First-principles data

Q: What does r2SCAN give for CdHg$_2$ZnTe$_4$ (Pmm2, No. 25)?
A: The formation energy is -0.37 eV per atom.

Q: What does PBEsol give for Hf3ZrO8 (P-42m) (+2% uniaxial strain along [001])?
A: The lattice constant a is 5.025 Å, the lattice constant c is 5.259 Å, the density is 9.438 g/cm³, the mean distance to the nearest neighbour is 2.043 Å, the shortest distance from Hf to its first shell of neighbours is 2.035 Å and the longest distance from Hf to its first shell of neighbours is 2.046 Å.

Q: What does PBEsol give for GeSi6C (Pm)?
A: The volume is 17.6 Å³ per atom.

Task: estimate the SevenNet-0 (machine-learned potential) result for Pt$_3$Ga$_7$ (Im-3m, No. 229).
Answer: formation energy -0.53 eV per atom